rev-vdW-DF2 run on p(2×2) buckled-dimer reconstruction of clean Si(100), band of the Si-Si stretch of Si bonded to three C and Si (mixed with the motion of the slab's own bonds; one mode per cell) at the reacting site after the step SiMe3Cl → SiMe3* + Cl*, slab model with a cell area of 1.2 nm² (remark: the product may have lower forms) finished: harmonic wavenumber = 445 cm-1
r²SCAN on r²SCAN+rVV10 geometries run on α-cristobalite SiO2(101) with 4.9 single silanols per nm², C atom (in C3H7Cl2HfO; bonded to 3 H and C; one of 2 alike) of the adsorbed product of the step O-HfCl3* + iPrOH → O-HfCl2(OiPr)* + HCl (earlier: HfCl4 binds at O-H and loses Cl as HCl), coverage 0.61 per nm² (remark: the product may have lower forms) finished: Bader charge of C (ground state) = 0.01 e, Bader charge of C (with the core hole, counting its charge) = -1.09 e, adsorbate's gain of Bader electrons with the core hole (which overstates the charge transfer) = 0.05, range of the initial-state C 1s shifts over the like atoms (highest less lowest) = 0.07 eV